DFT results

HSE06 predicts that Cu4La3SbO4S2Se2 [I4mm] has a Cu2Sb2O2SSe–Cu2La2O2SSe mixing energy (P4mm endmembers as reference) of -29.16 meV per atom.